Calculated properties

compound  symmetry  theory  result
Li2Sb2SeS3  P1, No. 1  DFT (PBEsol)  mean distance from Se to its 6 nearest neighbours 2.768 Å
BiSb3Se2Te4  Cm, No. 8  PBE+D3(BJ)  mean distance from Se to its 6 nearest neighbours 3.017 Å
Bi2Sb6SeSTe10  Pm  PBE+D3(BJ)  mean distance from Se to its 6 nearest neighbours 2.983 Å; mean distance from S to its 6 nearest neighbours 2.936 Å